Simulation summary

At the r²SCAN level, AcPd<sub>2</sub>Ge<sub>2</sub> [C2/c] shows a spin polarisation of the current, negative for the minority spin of 0.00 %, a lowest plasma frequency of any direction of 3.04 eV, a highest plasma frequency of any direction of 3.83 eV, a resistivity times mean free path of 19.1 10⁻¹⁶ Ω m², a resistivity times mean free path, along the best axis of 17.3 10⁻¹⁶ Ω m² and a resistivity times mean free path, along the worst axis of 21.9 10⁻¹⁶ Ω m².

At the r²SCAN level, Na<sub>3</sub>Ba<sub>2</sub>Si<sub>2</sub> [C2/m] shows a spin polarisation of the current, negative for the minority spin of -4 %, a lowest plasma frequency of any direction of 1.51 eV, a highest plasma frequency of any direction of 2.61 eV, a resistivity times mean free path of 42.1 10⁻¹⁶ Ω m², a resistivity times mean free path, along the best axis of 27.3 10⁻¹⁶ Ω m² and a resistivity times mean free path, along the worst axis of 74.7 10⁻¹⁶ Ω m².

According to r²SCAN, BaPdGe [P2<sub>1</sub>3] has a spin polarisation of the current, negative for the minority spin of 0.00 %, a lowest plasma frequency of any direction of 2.15 eV, a highest plasma frequency of any direction of 2.15 eV, a resistivity times mean free path of 49.3 10⁻¹⁶ Ω m², a resistivity times mean free path, along the best axis of 49.3 10⁻¹⁶ Ω m² and a resistivity times mean free path, along the worst axis of 49.3 10⁻¹⁶ Ω m².

According to r2SCAN+rVV10, GeAsTe<sub>2</sub> [P4/mmm] has a spin polarisation of the current, negative for the minority spin of 0.00 %, a root-mean-square Fermi velocity of 10.98 10⁵ m/s, a lowest plasma frequency of any direction of 7.72 eV, a resistivity times mean free path of 9.5 10⁻¹⁶ Ω m², a resistivity times mean free path, along the best axis of 9.1 10⁻¹⁶ Ω m² and a resistivity times mean free path, along the worst axis of 10.0 10⁻¹⁶ Ω m².